| compound | case | method | remark | result |
|---|---|---|---|---|
| metathesis reaction W(CH3)2F4 + Al(CH3)3 → W(CH3)3F3 + Al(CH3)2F in the gas phase | - | PW6B95-D3(BJ)//ωB97X-D3(BJ) | not checked against measurements | heat of reaction ΔH at 298 K -47.7 kJ mol⁻¹ |
| gas-phase oxidative addition MoHCp(CO)2 + N2H4 → MoH(NH2)2Cp(CO)2 | - | PW6B95-D3(BJ)//ωB97X-D3(BJ) | the same calculation in ωB97M-V missed its lab check on transition metals' reaction enthalpies | heat of reaction ΔH at 298 K -140.2 kJ mol⁻¹ |
| the gas-phase oxidative addition IrCl3 + CH4 → IrH(CH3)Cl3 | - | r2SCAN-D4//ωB97X-D3(BJ) | the same calculation in ωB97M-V missed its lab check on transition metals' reaction enthalpies; a species has a lower, rearranged form; strong spin-orbit coupling is left out | heat of reaction ΔH at 298 K -2.1 kJ mol⁻¹ |
| gas-phase abstraction Ir(acac)3 + OH → Ir(CH3C(O)CHC(CH2)O)(acac)2 + H2O | acac: acetylacetonate | ωB97M-V//ωB97X-D3(BJ) | this method missed its lab check on transition metals' reaction enthalpies | heat of reaction ΔH at 298 K -94.0 kJ mol⁻¹; reaction Gibbs free energy (T = 100 °C, p = 1 bar) -100.2 kJ mol⁻¹; reaction Gibbs free energy (T = 200 °C, p = 1 bar) -102.4 kJ mol⁻¹; reaction Gibbs free energy (T = 300 °C, p = 1 bar) -104.7 kJ mol⁻¹; reaction Gibbs free energy (T = 400 °C, p = 1 bar) -107.0 kJ mol⁻¹ |
| the gas-phase protolysis Pt(CH3)3Cp + HBr → Pt(CH3)3Br + CpH | - | r2SCAN-D4//ωB97X-D3(BJ) | the same calculation in ωB97M-V missed its lab check on transition metals' reaction enthalpies | heat of reaction ΔH at 298 K 13.2 kJ mol⁻¹ |
| reaction of AlH(CH3)2 with PH3 to form Al(CH3)2(PH2) and H2 in the gas phase | - | CCSD(T)//ωB97X-D3(BJ) | - | heat of reaction ΔH at 298 K -37.4 kJ mol⁻¹ |
| the gas-phase protolysis MoI4 + N2H4 → Mo(NH2NH)I3 + HI | - | ωB97M-V//ωB97X-D3(BJ) | this method missed its lab check on transition metals' reaction enthalpies | heat of reaction ΔH at 298 K -12.4 kJ mol⁻¹; reaction Gibbs free energy (T = 100 °C, p = 1 bar) -14.1 kJ mol⁻¹; reaction Gibbs free energy (T = 200 °C, p = 1 bar) -15.3 kJ mol⁻¹; reaction Gibbs free energy (T = 300 °C, p = 1 bar) -16.8 kJ mol⁻¹; reaction Gibbs free energy (T = 400 °C, p = 1 bar) -18.6 kJ mol⁻¹ |
| metathesis reaction ZrH3F + SiH4 → ZrH4 + SiH3F in the gas phase | - | r2SCAN-D4//ωB97X-D3(BJ) | not checked against measurements | heat of reaction ΔH at 298 K 134.1 kJ mol⁻¹ |